formula, space group, system, functional, remark, result
tetragonal Ta5Mo(110) surface, No. 123, film 6.9 angstroms in thickness, DFT-HSE06, -, "near-Fermi-level density of states (DOS, window half-width ≈ 0.2 eV) 0.957 states/eV per atom"
monoclinic K2PbHfSe4, No. 10, "neutral K-on-Pb antisite, supercell of 32 atoms", DFT-HSE06, -, calculated largest energy gap near the Fermi level 1.263 eV; calculated E_LUMO − E_HOMO 0.000 eV
La6Ag3Au, Amm2, -, DFT-r2SCAN, -, incompressibility 37 GPa
Au5Cu4, -, "thin film exposing the (001) face, ca. 7 Å thick, outermost gold exchanged for zinc", DFT (LDA), -, E_vac − EF 3.86 eV
monoclinic GeGaF5, No. 15, -, DFT-r2SCAN, -, volume per atom 13.3 Å^3/atom
half-Heusler MgPdSb(110) surface, No. 216, film 6.6 angstroms in thickness, DFT (LDA), -, "near-Fermi-level density of states (DOS, window half-width ≈ 0.2 eV) 0.625 states/eV per atom"
monoclinic Cd4HgS4Se(010) surface, No. 8, film 4.2 angstroms in thickness, SOGGA, doubtful: it includes the strain energy of another functional's geometry, specific surface energy 0.30 J m⁻²
Zn5S3Te2, R3m, "Bi substituting for S (site 3 of 3), 1 in 12", r2SCAN+D3(BJ), -, ΔE_sub 3.26 eV